DFT-r2SCAN run on NaFeSnO4 [Pmc2_1] finished: net moment = 0.0 μB/atom
DFT-r2SCAN run on TiHf2NbO8 [P2], +1.5% uniaxial strain along [010] finished: net moment = 0.1 μB/atom
LDA (VWN) run on B2 MnPd [Pm-3m], -2% uniaxial strain along [001] finished: net moment = 0.0 μB/atom
vdW-DF-cx run on MoVS4 [P-6m2] finished: net moment = 0.1 μB/atom
SCAN run on Ti2NbVS8 [Pmmm], +4.5% shear strain between [010] and [100] finished: net moment = 0.1 μB/atom
DFT-PBE run on Co4Ta2Nb2Si7 [I4/mmm] finished: net moment = 0.0 μB/atom
DFT (LDA) run on Pb2ZrRuO6 [P4mm], at 7.5 GPa finished: net moment = 0.0 μB/atom
DFT-PBE run on MgCoO2 [Ama2] finished: net moment = 0.8 μB/atom
WC run on Mn2AuZn [P4/mmm], +1.5% uniaxial strain along [110] (remark: not the ground state) finished: net moment = 1.9 μB/atom
DFT-PBE run on Y4VGa12 [Im-3m] finished: net moment = 0.0 μB/atom
DFT-PBE run on Fe3Co2Mn [Cmmm] finished: net moment = 2.2 μB/atom
r2SCAN+rVV10 run on FeNi2O3 [P-3m1], +1.6% biaxial strain in the (10-10) plane (remark: not the ground state) finished: net moment = 1.3 μB/atom
DFT (LDA) run on MnFePtNi [P4mm], +3% biaxial strain in the (100) plane, other dimensions held finished: net moment = 0.0 μB/atom
PBE+U run on Cs2RbVO3 [P21/c] finished: net moment = 0.0 μB/atom
PBE+U run on LiFe11O17 [Cm] finished: net moment = 0.5 μB/atom
DFT-PBE run on FeRhO4, isolated sheet finished: net moment = 0.4 μB/atom